First-principles data

crystal  case  method  remark  reaction barrier with respect to the adsorbed initial state [eV]  ΔE‡ relative to separated reactants [eV]  activation barrier for the reverse reaction, starting from the adsorbed products [eV]
α-cristobalite SiO2(101) slab with 4.9 single Si–OH groups per square nanometer of surface  reaction O-H* + Ti(C5Me5)(OMe)3 → O-Ti(OMe)3* + C5Me5H (first ligand exchange), 1.63 nm² supercell  rev-vdW-DF2//r²SCAN+rVV10  r2SCAN+rVV10 missed its lab check on barriers  1.18  -0.02  0.66